DFT results

HSE06-D3(BJ)//r2SCAN+rVV10 run on amorphous SiO2 with 4.1 OH per nm², MoCl5 adsorbed on a full inhibitor layer of methanesulfonic acid (bound by MeSO3H + OH* → CH3SO3* + H2O; 3.4 per nm²), less one molecule per cell,, 1.45 nm² cell (remark: not checked against measurements; one patch of a glass that a learned potential made; the slab has a lower form) finished: E_ads of the molecule (negative = bound) = -1.01 eV
r2SCAN+rVV10 run on clean (100)-oriented TiN surface, dicarbonyl(methylcyclopentadienyl)(nitrosyl)molybdenum adsorbed on a full inhibitor layer of acetylacetone (enol) (bound by Hacac → C5H7O2* + ½ H2; 3.4 per nm²), 1.78 nm² supercell (remark: not checked against measurements; its electronic state is in doubt) finished: E_ads of the molecule (negative = bound) = -0.54 eV
HSE06-D3(BJ)//r2SCAN+rVV10 run on amorphous Al2O3 surface bearing 7.2 OH groups per nm², bis(dimethylamino)dimethylsilane adsorbed, 1.11 nm² supercell (remark: not checked against measurements; one patch of a glass that a learned potential made; the slab has a lower form) finished: E_ads of the molecule (negative = bound) = -1.40 eV
rev-vdW-DF2//r2SCAN+rVV10 run on amorphous HfO2 surface bearing 6.7 OH groups per nm², tricarbonyl(trimethylenemethane)ruthenium adsorbed on a full inhibitor layer of acetylacetone (enol) (bound by Hacac + OH* → C5H7O2* + H2O; 3.3 per nm²), 1.19 nm² supercell (remark: not checked against measurements; one patch of a glass that a learned potential made) finished: E_ads of the molecule (negative = bound) = -0.47 eV